Calculated properties

[PET-MAD-S 1.6 (machine-learned potential)] As5LaPY5 (space group No. 8): atomic volume = 25.1 Å³ per atom
[PET-MAD-S 1.6 (machine-learned potential)] Pd5Pt (space group No. 12): atomic volume = 14.9 Å³ per atom
[GAM] AlInN4Sc2 (space group No. 6): atomic volume = 14.0 Å³ per atom
[r²SCAN] O8TiW3 (space group No. 3): atomic volume = 10.9 Å³ per atom